Task: estimate the optB88-vdW result for cubic Al1 Mg3 Pd4 [No. 229] (remark: doubtful: it includes the strain energy of another functional's geometry).
Answer: formation enthalpy -0.81 eV per atom

Task: estimate the rev-vdW-DF2 result for a neutral N vacancy (site 2 of 2) in trigonal Al4 As1 N2 P1 [No. 156] (pure-element reservoirs, 32-atom supercell) (remark: doubtful: it includes the strain energy of another functional's geometry).
Answer: energy of formation 3.47 eV

Task: estimate the PET-OMAD-S (machine-learned potential) result for monoclinic Al1 Ga1 S1 Se2 [No. 9].
Answer: compression modulus 30 GPa

Task: estimate the DFT-PBEsol result for tetragonal In4 Sb1 Se3 [No. 139].
Answer: compression modulus 59 GPa

Q: What does DFT-PBEsol give for hexagonal Ni1 Si1 Zr1 [No. 186]?
A: The compression modulus is 168 GPa.

Task: estimate the r2SCAN+rVV10 result for K2AuCoO4 [Amm2] (remark: doubtful: it includes the strain energy of another functional's geometry).
Answer: formation enthalpy -1.19 eV per atom

Q: What does DFT-HSE06 give for tetragonal Ba1 Ca3 Pd1 [No. 107]?
A: The computed energy band gap is 0.00 eV.

Q: What does DFT-HSE06 give for Au substituting for Mg in tetragonal Ag1 In1 Mg2 Se4 [No. 121] (25% Au-doped)?
A: The computed largest energy gap near the Fermi level is 1.216 eV and the computed HOMO-LUMO energy gap ΔE$_{HL}$ is 0.000 eV.

Task: estimate the DFT-PBEsol result for a (001) film of Sc2ZrN3 (about 10 Å thick ({110} on the underlying cubic axes), with Al for the outermost Sc).
Answer: workfunction 4.46 eV

Q: What does DFT-HSE06 give for tetragonal Nb1 W8 [No. 139] (remark: doubtful: it includes the strain energy of another functional's geometry)?
A: The formation enthalpy is -0.03 eV per atom.

Task: estimate the PBEsol+DMFT result for L10 NiPt.
Answer: largest long-lived d-shell local moment in the paramagnetic state 0.328 μB and maximum short-time (τ = 0) d-shell moment 1.065 μB

Task: estimate the DFT-PBEsol result for C substituting for N (next to 3 Nb and 3 Zr) in hexagonal Hf1 N4 Nb2 Zr1 [No. 187] (1 in every 16 substituted).
Answer: density of electronic states g(E) within roughly 0.4 eV on either side of the Fermi level 0.368 states/eV per atom